Within r2SCAN+rVV10, a shorted capacitor of polar (Pca21) Hf0.5Zr0.5O2 (111) between Ir(111) electrodes (6 cation planes thick, ordered alloy, fcc Ir strained to fit the film, abrupt single-domain model, polarization counted from cubic fluorite, polarized from bottom to top, with one O vacancy just above cation plane 5 from the bottom (by its place in the cubic fluorite), on a site that is threefold in the bulk, one per 45 Å², neutral cell, planes counted from the interface that the polarization points away from) (remark: not checked against measurements; the vacancy moved to another sort of site, and these values are for that one) is found to have an average Bader charge of the cations in cation plane 1 of 2.60 e, an average Bader charge of the cations in cation plane 2 of 2.67 e, an average Bader charge of the cations in cation plane 3 of 2.67 e, an average Bader charge of the cations in cation plane 4 of 2.67 e, an average Bader charge of the cations in cation plane 5 of 2.67 e and an average Bader charge of the cations in cation plane 6 of 2.47 e.

Within HSE06 on r2SCAN+rVV10 geometries, WS₂, 6 layers, stacked AbA BcB AbA CaC AbA BcB (stacking written from the bottom layer up, anion sites capitalized) (remark: not checked against measurements) is found to have a calculated electronic band gap of 1.7 eV.

an MFM capacitor at V = 0 (film: Pca21 Hf₀.₅Zr₀.₅O₂ (001), both electrodes: TiN (111) with Ti termination) (8 cation planes thick, ordered alloy, rock-salt TiN strained to fit the film, abrupt single-domain model, polarization counted from cubic fluorite, polarized from bottom to top, with one added H atom between cation planes 4 and 5 from the bottom, one per 79 Å², neutral cell) was studied in LDA on r2SCAN+rVV10 geometries (remark: not checked against measurements; the film became distorted at an interface), where its hydrogen insertion energy referenced to H₂ at 0 K, uncorrected equals 1.65 eV.

The Si_C–Cl_C pair in 4H-silicon carbide (P6₃mc) (4H polytype, charge +2, spin 1/2, on the hexagonal site of C and the quasi-cubic site of C, about Cs symmetry, nucleus: Si with 4 Si at 2.13 to 2.17 Å, part of the defect, 3.41 Å from the atom with the most spin) was studied in r2SCAN on HSE06 geometries (remark: the isotropic part lacks core polarization), where its A_iso(²⁹Si) equals 1.18 MHz and its axial spin-dipolar term b of the ²⁹Si A-tensor (A∥ = a_iso + 2b) equals -0.15 MHz.

the reaction Rh(MeCp)(chd)* + H* → Rh(chd)* + MeCpH* on Rh(211) (MeCpH: 1-methylcyclopentadiene, chd: 1,3-cyclohexadiene) was studied in harmonic transition-state theory on optB88-vdW//rev-vdW-DF2 (remark: the same calculation in rev-vdW-DF2 missed its lab check on barriers; an adsorbate's ring lies on the surface, and has nearly left its metal; the saddle is only one stage's, and another may be higher; a lower path, on which other bonds change too, may exist; DFT didn't follow the whole path), where its log10 k_fwd (s⁻¹ per site, unit coverages) at 200 °C equals 1.5, its log10 k_fwd (s⁻¹ per site, unit coverages) at 300 °C equals 3.5 and its log10 k_fwd (s⁻¹ per site, unit coverages) at 400 °C equals 4.9.

Within r²SCAN, P63mc 4H-SiC with 1.56% substitution of Si by V (7.6×10²⁰ cm⁻³) (periodically repeated neutral dopants, k site coordinated by 4 C, r2SCAN lattice constants of the pristine host, site symmetry m, no SOC) (remark: not checked against measurements; another form is close in energy, and other methods may prefer it) is found to have a shift of the valence band maximum on doping, referenced to the host atomic cores of -0.049 eV, a VBM spectral weight of 95 %, a projection of the VBM state onto V of 1.0 %, an energy of the minority-spin valence band edge relative to the majority-spin edge of 0.003 eV, a change in CBM energy due to doping, with the host atom cores as reference of -0.048 eV and a spectral weight retained by the conduction band edge of 62 %.

Within RPBE on rescaled r2SCAN geometries, a freestanding (111) thin film (t = 1.24 nm) of orthorhombic TiSi₂ (titanium disilicide) (Fddd) (cell setting a shortest and c longest, 20 layers thick, Si termination top and bottom with the cut 0.28 Å above the next Si layer, ordered adsorbed Cl at 4.4 nm⁻² on the top side only, 300 K, current flowing along [101̄]) (remark: not checked against measurements) is found to have a conductance per unit width in the ballistic limit (Fermi energy shifted by -0.2 eV) of 6.30 G₀/nm, a conductance per unit width in the ballistic limit (Fermi energy shifted by -0.1 eV) of 6.03 G₀/nm, a conductance per unit width in the ballistic limit (Fermi energy shifted by +0.1 eV) of 5.76 G₀/nm and a conductance per unit width in the ballistic limit (Fermi energy shifted by +0.2 eV) of 5.67 G₀/nm.

The point defect Auᵢ in cristobalite-like germanium diselenide (I4̄2d) was studied in DD-RSH-CAM (remark: a lower state may be missing; a further charge may be stable; this method missed its lab check), where its maximum stable charge state equals 1 e and its q_min (lowest stable charge state) equals 0.00 e.